Calculated properties

Compound & Symmetry & Case & Method & Remark & Result \\
\hline
Mg2PdBi & P4/mmm & neutral Pd-on-Bi antisite, 32-atom cell, from the pure elements & MS1 & doubtful: it includes the strain energy of another functional's geometry & ΔE$_f$ -0.8 eV \\
BaHfS$_3$ & Cmmm, orthorhombic & - & r²SCAN & - & unit-cell parameter a 6.916 angstrom; b-axis length 14.59 angstrom; length of lattice vector c 4.962 angstrom \\
Pt$_2$CuAl (100) & I4/mmm, tetragonal & 9.9 Å slab & DFT-LDA & - & density of states within about 0.2 eV of the Fermi energy 0.369 states/eV per atom \\
Mg$_2$PdNi & P4/mmm, tetragonal & - & WC & - & density of states within about 0.4 eV of the Fermi energy 0.382 states/eV per atom \\
Co$_2$PtNi$_4$ (010) & Imm2, orthorhombic & 8.7 Å slab & GGA-PBEsol & - & electron work function 5.0 eV \\
Pt$_5$GaP & P4/mmm, tetragonal & Pb at the Ga position, 1 out of 4 & PET-OMat-S (machine-learned potential) & - & ΔE$_{sub}$ 1.6 eV \\
SnGa$_2$O$_4$ & Ama2, orthorhombic & Cl at the O position (site 1 of 3), 1 out of 24 & MACE-MPA-0 (machine-learned potential) & - & ΔE$_{sub}$ 2.0 eV \\
Ga5AlAs6 & P31m & neutral As vacancy (site 1 of 3), 36-atom cell, from the pure elements & GGA-PBEsol & - & ΔE$_f$ 3.2 eV \\
Rb$_2$FeI$_4$ & P2$_1$, monoclinic & Br at the I position (site 1 of 4), 1 out of 16 & r²SCAN+rVV10 & - & total spin magnetic moment of the cell 16 μB; maximum local spin moment 3.511 μB \\
Co2Pd & P-62m & neutral Co vacancy (next to 6 Co and 6 Pd), 36-atom cell, Pd-rich & optPBE-vdW & doubtful: it includes the strain energy of another functional's geometry & ΔE$_f$ 1.6 eV \\
CoNbGe2 & P4/nmm & neutral Ge interstitial, 32-atom cell & GGA-PBEsol & - & density of states within about 0.4 eV of the Fermi energy 0.633 states/eV per atom \\
GaAlNP (110) & Pmc2$_1$, orthorhombic & 9.1 Å slab & r²SCAN & - & ionization energy 5.5 eV \\